optB88-vdW//rev-vdW-DF2 run on dissociation of Ru(TMM)(CO)* into Ru(CO)* and TMM* on Ru(10-15), tmm: trimethylenemethane (remark: the same calculation in rev-vdW-DF2 missed its lab check) finished: activation barrier from the adsorbed reactant = 0.78 eV
r2SCAN+rVV10//rev-vdW-DF2 run on the reaction CH2CHCHCCH2* → CH2CCHCCH2* + H* on Mo(111) (remark: the same calculation in rev-vdW-DF2 missed its lab check) finished: activation barrier from the adsorbed reactant = 0.49 eV, energy of the transition state relative to the gas-phase reactant = -3.60 eV